| Compound | Space group | Functional | Refractive index | Birefringence |
|---|---|---|---|---|
| CrNbO<sub>4</sub> (chromium orthoniobate) | C2/m | HSE06, on the structure from r²SCAN+U, of the electrons alone, at long wavelengths | 2.129 | 0.089 |
| MoNbO<sub>4</sub> | I4<sub>1</sub>md | HSE06, on the structure from r²SCAN+U, of the electrons alone, at long wavelengths | 2.631 | 0.117 |
| CoTiTa2O8 | Immm | HSE06, on the structure from r²SCAN+U, of the electrons alone, at long wavelengths | 2.271 | 0.329 |
| cubic barium zirconium oxide | - | PBEsol, of the electrons alone, at long wavelengths | 2.221 | 0.000 |
| Ti<sub>4</sub>HgCa<sub>3</sub>O<sub>12</sub> | P2<sub>1</sub>/m | r²SCANh, of the electrons alone, at long wavelengths | 2.352 | 0.045 |
| Si<sub>28</sub>B<sub>4</sub>C<sub>31</sub> | P-43m | r²SCAN, of the electrons alone, at long wavelengths | 2.552 | 0.000 |
| Mn<sub>4</sub>Sr<sub>3</sub>BaO<sub>12</sub> | R-3m | HSE06, on the structure from r²SCAN, of the electrons alone, at long wavelengths | 2.746 | 0.003 |
| Nb<sub>4</sub>Li<sub>2</sub>O<sub>11</sub> | Cc | HSE06, of the electrons alone, at long wavelengths | 2.136 | 0.110 |
| Lu<sub>4</sub>Li<sub>3</sub>Na<sub>3</sub>O<sub>9</sub> | P2<sub>1</sub>/m | HSE06, of the electrons alone, at long wavelengths | 1.786 | 0.164 |
| Sc<sub>15</sub>La<sub>17</sub>O<sub>48</sub> | P-1 | r²SCAN, of the electrons alone, at long wavelengths | 2.148 | 0.045 |
| CuLa<sub>2</sub>SbSe<sub>5</sub> | Pnma | r²SCAN, of the electrons alone, at long wavelengths | 3.590 | 0.332 |
| KTiO<sub>10</sub>N<sub>3</sub> | P2<sub>1</sub> | r²SCAN, of the electrons alone, at long wavelengths | 1.643 | 0.081 |